Computed values

[r²SCAN] Ba₂HfF₈ [Cm, monoclinic]: B0 = 54 GPa
[r2SCAN+rVV10] LiPbAuSe₂ [P2/c, monoclinic]: electron DOS effective mass = 0.34 mₑ, CB effective density of states at 300 K = 5e+18 cm^-3, E_CB2 − E_CB1 = 0.44 eV, hole mass = 0.46 mₑ, valence band DOS mass = 0.50 mₑ, valence-band effective DOS at 300 K = 9e+18 cm^-3
[r2SCAN+rVV10] CaSn₂S₅ [P1̄, triclinic]: shortest Sn–S distance = 2.38 Å, shortest Ca–S distance = 2.82 Å
[r²SCAN] CaAgGa [Pnma, orthorhombic]: average Bader charge of Ca = 1.39 e, average Bader charge of Ag = -0.95 e, average Bader charge of Ga = -0.44 e
[r2SCAN+U] NaAc₄Co₃O₁₂ [Im3̄, cubic]: average Bader charge of Na = 0.85 e, average Bader charge of Co = 1.61 e, average Bader charge of Ac = 2.29 e, average Bader charge of O = -1.24 e
[r2SCAN+rVV10] Ba3AlSb3 [Cmce]: electron DOS effective mass = 0.59 mₑ, CB effective density of states at 300 K = 1.1e+19 cm^-3, E_CB2 − E_CB1 = 0.28 eV, hole mass = 0.77 mₑ, valence band DOS mass = 0.95 mₑ, valence-band effective DOS at 300 K = 2.3e+19 cm^-3
[r²SCAN] CaLaRh₄In₂ [P6̄m2, hexagonal]: 5s orbital population per In atom (occupied states) = 1.2, EF-referenced center of mass of the occupied In 5s partial DOS = -5.95 eV, 5p orbital population per In atom (occupied states) = 2.0, EF-referenced center of mass of the occupied In 5p partial DOS = -2.70 eV
[r²SCAN] La₇AsN₅ [Cmcm, orthorhombic]: volume = 20.9 Å^3/atom
[r2SCAN+rVV10] C₉H₄Cl₃IO [P1̄, triclinic]: effective mass of electrons = 3.30 mₑ
[r²SCAN] Mg₃Ni₄In₂ [P3̄m1, trigonal]: wavelength at the reflectance minimum = 540 nm, reflectance at the dip = 40 %
[r2SCAN+rVV10] CsSb₂S₄ [P1̄, triclinic]: normalized first moment of the occupied S 3p projected density of states about the VBM = -2.60 eV
[HSE06] C₃H₄Cl₂CuN₂S [P2₁/c, monoclinic]: calculated smallest direct gap = 3.40 eV
[r²SCAN] Fr₄Cu₃F₁₀ [C2/m, monoclinic]: distance to the convex hull = 4 meV/atom, mass per unit volume = 6.49 g cm⁻³, formation energy with SOC = -2.382 eV per atom
[r²SCAN] SrCaSn [Pnma, orthorhombic]: electron DOS effective mass = 0.39 mₑ, CB effective density of states at 300 K = 6e+18 cm^-3, E_CB2 − E_CB1 = 0.61 eV, hole mass = 0.57 mₑ, valence band DOS mass = 1.1 mₑ, valence-band effective DOS at 300 K = 2.8e+19 cm^-3
[r²SCAN] Sc8Co2Bi [C2/m]: formation enthalpy = -0.20 eV per atom
[r²SCAN] GdFeCoSi₂ [I4̄m2, tetragonal]: imaginary part of the interband dielectric function at 0.5 eV = 28, imaginary part of the interband dielectric function at 0.75 eV = 37, imaginary part of the interband dielectric function at 1 eV = 21, imaginary part of the interband dielectric function at 1.25 eV = 18, imaginary part of the interband dielectric function at 1.5 eV = 17, imaginary part of the interband dielectric function at 2 eV = 13
[r²SCAN] Sc₃Ni₆Si₂ [Im3̄m, cubic]: formation enthalpy = -0.70 eV per atom
[r²SCAN] Mg₃PdZn [C2/m, monoclinic]: 4d orbital population per Pd atom (occupied states) = 9.7, EF-referenced center of mass of the occupied Pd 4d partial DOS = -3.24 eV, 3d orbital population per Zn atom (occupied states) = 10, EF-referenced center of mass of the occupied Zn 3d partial DOS = -7.65 eV
[r²SCAN] TiPd [P4/mmm, tetragonal]: unscreened intraband plasma energy = 5.46 eV, lowest unscreened intraband plasma energy over electric-field directions = 5.17 eV, lowest plasmon frequency = 11.40 eV, −Re(ε)/Im(ε) at a wavelength of 633 nm = 0.35, solar absorptance of an opaque sample = 38 %, VLT (10 nm film) = 30 %
[r²SCAN] HfGeO4 [I41/amd]: 2p orbital population per O atom (occupied states) = 5.0, normalized first moment of the occupied O 2p projected density of states about the VBM = -2.16 eV
[GW (G₀W₀@r2SCAN)] NaLaSe₂ [R3̄m, rhombohedral]: calculated band gap Eg = 3.37 eV
[r²SCAN] Mg₂Pd₅InSi₂ [P4/mbm, tetragonal]: optical reflectivity R at 450 nm = 49 %, optical reflectivity R at 550 nm = 54 %, optical reflectivity R at 633 nm = 51 %, optical reflectivity R at 650 nm = 53 %
[r²SCAN] Gd₂(CN₂)NCl [Cmmm, orthorhombic]: volume = 16.1 Å^3/atom
[r²SCAN] Y₂Pd₄In₃ [Cmce, orthorhombic]: PDOS(EF) of yttrium 4d orbitals per eV per atom of Y = 0.75, PDOS(EF) of palladium 4d orbitals per eV per atom of Pd = 0.22, PDOS(EF) of indium 5s orbitals per eV per atom of In = 0.055, PDOS(EF) of indium 5p orbitals per eV per atom of In = 0.48
[r²SCAN] Ca₃LaIn₄ [R3̄m, rhombohedral]: ρλ along the worst axis = 18.7 ×10⁻¹⁶ Ω m²
[r²SCAN] La₂MnAgN [P4/mmm, tetragonal]: shortest Mn–N distance = 1.91 Å, shortest La–N distance = 2.66 Å, shortest La–Ag distance = 3.27 Å
[r²SCAN] ScZrS₃ [P2₁/m, monoclinic]: formation enthalpy = -1.96 eV per atom
[r2SCAN+U+rVV10] K2MoCl6 [C2/m]: asymptotic Curie temperature = -2.9 K
[r²SCAN] PdAu [Pm-3m]: absorption cross section per unit volume of a small sphere in water from 400 to 700 nm = 22 μm²/μm³, absorption cross section per unit volume of a small sphere in water from 700 to 1350 nm = 4.9 μm²/μm³
[r²SCAN] Zr₅In₆ [Immm, orthorhombic]: formation enthalpy = -0.33 eV per atom
[r2SCAN+U] NiSb₃(PO₄)₆ [R3, rhombohedral]: shortest P–O distance = 1.49 Å, shortest Ni–O distance = 1.95 Å, shortest Sb–O distance = 1.95 Å
[r2SCAN+rVV10] Ba₁₀Bi₄O₃ [I4/mmm, tetragonal]: imaginary part of the interband dielectric function at 3 eV = 8.9, imaginary part of the interband dielectric function at 5 eV = 5.6